lead(II) selenide (#217) | LDA | calculated bandgap energy: 1.78 eV; vs experiment: PbSe (Fm-3m): band gap 0.28 eV (direct)
La₃Pd₂Ni₂Zn₄ (#71) | PBE | magnetization M: 0.00 Bohr magnetons per atom
Pb₄SnS₃Se₂ (#139) | B3LYP | calculated smallest direct gap: 1.053 eV
ZrPt₇ (#139) | r2SCAN | average volume per atom: 15.9 Å^3/atom
In₂Te (#42) | r2SCAN | near-Fermi-level density of states (DOS, window half-width ≈ 0.2 eV): 0.286 states/eV per atom | average electron speed at the Fermi level: 6.974 10⁵ m/s
Au7Ag2In2 (C2/m) | PBEsol | formation energy from the elements: -0.06 eV/atom
Sc2OsAg (P4/mmm) | TM | near-Fermi-level density of states (DOS, window half-width ≈ 0.2 eV): 0.471 states/eV per atom | average electron speed at the Fermi level: 5.369 10⁵ m/s
Pt3Ag2Cu2 (C2/m), on the lattice of Co3Ag2Cu2 | HSE12s (remark: doubtful: it relaxed to a cell whose proportions differ from the given one's by over 8%) | calculated bandgap energy: 0.00 eV